Computed values

4H-SiC, interstitial Au, in its lowest form at each charge | r2SCAN meta-GGA (remark: not checked against measurements) | defect relaxation volume in charge state +2 at E_F = E_VBM: 17.8 Å^3 | relaxation volume (charge state +2, electron reservoir at the CBM): 18.5 Å^3 | ∂E^f/∂ε_biax, (001) plane, tensile ε > 0, q = +2, E_F = VBM: -498 meV/% | strain derivative of the defect formation energy for uniaxial stress along [100] (tensile strain positive), charge state +2, E_F at the VBM, minimum over defect orientations: -220 meV/% | formation energy change per unit tensile strain under [100] uniaxial stress, highest value over orientations, q = +2, E_F at the valence band maximum: -189 meV/%
β-Si3N4 [P63/m], interstitial In, in the lowest form on its migration path | GGA-PBEsol (remark: not checked against measurements) | defect relaxation volume in charge state +1 at E_F = E_VBM: 7.0 Å^3 | relaxation volume (charge state +1, electron reservoir at the CBM): 9.1 Å^3